According to r2SCAN, CaRh2GaSn intermetallic (P4/nmm, #129) has a states at the Fermi level of 0.50 per eV per atom.
At the r2SCAN+rVV10 level, RbZnI3 (Cmc21) shows an electron density of states mass of 0.60 m_e, an effective density of conduction states at 300 K of 1.2e+19 per cm³, a distance to the next conduction band of 0.00 eV, a hole mass of 1.8 m_e, a hole density of states mass of 2.6 m_e and an effective density of valence states at 300 K of 1e+20 per cm³.
At the r2SCAN+rVV10 level, NaOsCl6 (sodium osmium chloride) (R-3, #148) shows an electron effective mass of 3.70 electron masses.
At the r2SCAN level, Y3Cu2Sn4 (C2/m) shows a permittivity at 633 nm (ε1) of 2.8 and a permittivity at 633 nm (ε2) of 18.